DFT results

## SrFe2O(BO3)2 [R32]
r2SCAN+U results
ΔE_hull: 67 meV per atom
D_calc: 3.03 g/cm³

## CsAgPuSeS2 [P2_1/m]
HSE06 results
calculated bandgap energy: 0.5 eV

## strontium cobalt iodide (SrCoI4) [I4_1/amd]
r2SCAN+U+rVV10 results
net spin moment: 0.0 μB per atom

## cesium sodium neptunium telluride (Cs2Na2NpTe4) [C2/m]
r2SCAN+rVV10 results
calculated minimum direct band gap: 0.93 eV
calculated SOC-corrected band gap: 0.77 eV

## Pt9Si2Sb [P4/mmm]
r2SCAN results
unscreened plasma energy of the conduction electrons: 2.77 eV
minimum unscreened plasma energy over polarizations: 2.27 eV
lowest plasmon energy ħω_pl: 21.07 eV
solar energy absorption of an opaque layer: 47 %
luminous transmittance of a 10 nm thick film: 9 %
hyperbolic bandwidth: 0.00 eV

## gold thallium antimonide (AuTlSb) [Pna2_1]
r2SCAN+rVV10 results
enthalpy of formation: -0.1 eV per atom

## Mg-Cu-In compound MgCu5In2 [P4/mmm]
r2SCAN results
plasma frequency ωp: 7.94 eV
root-mean-square Fermi velocity: 12.3 ×10⁵ m/s
ρλ: 9.76 ×10⁻¹⁶ Ω m²
lowest plasma frequency ωp: 7.52 eV
plasma frequency along the direction where it is highest: 8.14 eV
resistivity–mean free path product along the best axis: 9.31 ×10⁻¹⁶ Ω m²

## NbP2O7 [P2_1]
r2SCAN results
average electron effective mass: 3.70 m0

## BaBe2Ge2O7 [Pmn2_1]
r2SCAN results
energy separation between the two highest valence bands: 0.00 eV

## Ti-Co-Zn compound Ti3CoZn [P2_1/m]
r2SCAN results
average Bader charge of Ti: 0.89 e
average Bader charge of Co: -1.73 e
average Bader charge of Zn: -0.94 e

## barium aluminum iridium oxide (Ba2AlIrO6) [Fm-3m]
HSE06 results
calculated bandgap energy: 0.0 eV

## Ta-Ru compound Ta3Ru5 [Cmmm]
r2SCAN results
Ta 5d orbital occupancy per atom: 3.7
EF-referenced center of mass of the occupied Ta 5d partial DOS: -3.11 eV
Ru 4d orbital occupancy per atom: 7.3
EF-referenced center of mass of the occupied Ru 4d partial DOS: -2.76 eV

## Pd3GeSe [Pmc2_1]
r2SCAN results
average Bader volume per Pd atom: 17.4 Å^3
average Bader volume per Ge atom: 15.3 Å^3
average Bader volume per Se atom: 23.6 Å^3

## ordered Ba0.5Sr0.5InGe [P-3m1]
r2SCAN results
remark: metallic, and in good metals electrons carry most of the heat
Pugh ratio (K/G): 1.36
longitudinal speed of sound: 3.84 km/s
shear-wave speed cs: 2.34 km/s
Debye velocity: 2.58 km/s
ΘD: 247 K
lower limit of lattice thermal conductivity: 0.49 W/(m·K)

## BaMg3Ni [Pm-3m]
r2SCAN results
enthalpy of formation: -0.1 eV per atom

## La-Rh-Au compound LaRhAu2 [I4/mmm]
r2SCAN results
atomic volume: 20 Å^3/atom